First-principles data

Formula; Symmetry; Method; Remark; Result; measured
monoclinic Pb5Mg2S5Se2; No. 8; r²SCAN; -; "density 6.683 g/cm^3; mean nearest-neighbour distance 2.758 Å; lattice constant a 18.14 Å; unit-cell parameter b 4.087 Å; unit-cell edge length c 10.07 Å; β (conventional cell) 110.9 °"; -
tetragonal MnZnGe; No. 129; GGA-PBEsol; not the ground state; "density 7.587 g/cm^3; mean nearest-neighbour distance 2.491 Å; lattice constant a 3.763 Å; unit-cell edge length c 5.964 Å; Zn-site bond length averaged over the 9 nearest neighbours 2.633 Å"; -
trigonal Rb2Sn2PBi; No. 156; r²SCAN; -; "density 4.939 g/cm^3; mean nearest-neighbour distance 3.080 Å; lattice constant a 4.322 Å; unit-cell edge length c 13.47 Å; P-site bond length averaged over the 3 nearest neighbours 2.748 Å"; -
rhombohedral Pb3CdS3Se; No. 160; r²SCAN; -; "density 7.371 g/cm^3; mean nearest-neighbour distance 2.917 Å; lattice constant a 4.165 Å; unit-cell edge length c 40.91 Å; Cd-site bond length averaged over the 6 nearest neighbours 2.801 Å"; -
trigonal AgNiB2F8; No. 164; r²SCAN; -; "density 3.532 g/cm^3; mean nearest-neighbour distance 1.571 Å; lattice constant a 5.135 Å; unit-cell edge length c 7.002 Å; Ni-site bond length averaged over the 6 nearest neighbours 2.143 Å"; -
cubic OsAc2LiSe6; No. 225; r²SCAN; -; "density 7.772 g/cm^3; mean nearest-neighbour distance 2.663 Å; lattice constant a 9.870 Å; Li-site bond length averaged over the 6 nearest neighbours 2.483 Å"; -
trigonal Pt3Ta2S4Se6; No. 156; rev-vdW-DF2; -; "density 8.180 g/cm^3; mean nearest-neighbour distance 2.504 Å; lattice constant a 3.590 Å; unit-cell edge length c 28.18 Å; Ta-site bond length averaged over the 6 nearest neighbours 2.548 Å"; -
cubic Ga4Ir3Mn; No. 229; r²SCAN; not the ground state; "density 13.56 g/cm^3; mean nearest-neighbour distance 2.626 Å; lattice constant a 6.064 Å; Mn-site bond length averaged over the 8 nearest neighbours 2.626 Å"; -
tetragonal NiPt12Re3; No. 123; r²SCAN; -; "density 20.50 g/cm^3; mean nearest-neighbour distance 2.740 Å; lattice constant a 3.921 Å; unit-cell edge length c 15.59 Å; Ni-site bond length averaged over the 12 nearest neighbours 2.761 Å"; -
cubic SnPtZn; No. 216; r²SCAN; -; "density 10.74 g/cm^3; mean nearest-neighbour distance 2.670 Å; lattice constant a 6.167 Å; Zn-site bond length averaged over the 4 nearest neighbours 2.670 Å"; -
tetragonal titanium dioxide; No. 141; r²SCAN; -; "density 1.816 g/cm^3; mean nearest-neighbour distance 1.810 Å; lattice constant a 5.913 Å; unit-cell edge length c 8.355 Å; minimum distance from Ti to any other atom 1.810 Å"; "a = 5.36, c = 9.53 Å (anatase, nonstandard C-centred cell, Z = 8, X-ray diffraction); TiO2 (phase not stated): density = 4.25 g/cm³ (theoretical density)"
trigonal Rh2CaO6; No. 162; r²SCAN; -; "density 4.972 g/cm^3; mean nearest-neighbour distance 1.996 Å; lattice constant a 5.163 Å; unit-cell edge length c 4.946 Å; Ca-site bond length averaged over the 6 nearest neighbours 2.364 Å"; -
triclinic HgZn2Se3; No. 1; HSE; -; "density 6.923 g/cm^3; mean nearest-neighbour distance 2.484 Å; lattice constant a 4.058 Å; unit-cell parameter b 7.213 Å; unit-cell edge length c 10.10 Å; mean first-shell distance ⟨R⟩ for the Se site 2.539 Å"; -
tetragonal Pd3ScIn2; No. 123; GGA-PBEsol; -; "density 9.533 g/cm^3; mean nearest-neighbour distance 2.811 Å; lattice constant a 3.301 Å; unit-cell edge length c 9.491 Å; In-site bond length averaged over the 14 nearest neighbours 3.015 Å"; -
trigonal Sn4Mg2CN; No. 164; r²SCAN; -; "density 5.980 g/cm^3; mean nearest-neighbour distance 2.589 Å; lattice constant a 3.377 Å; unit-cell edge length c 15.45 Å; Sn-site bond length averaged over the 3 nearest neighbours 2.411 Å"; -
In2Al4Sb3As3; P3m1; r²SCAN; -; "density 4.610 g/cm^3; mean nearest-neighbour distance 2.591 Å; lattice constant a 4.262 Å; unit-cell edge length c 21.25 Å; In-site bond length averaged over the 4 nearest neighbours 2.710 Å"; -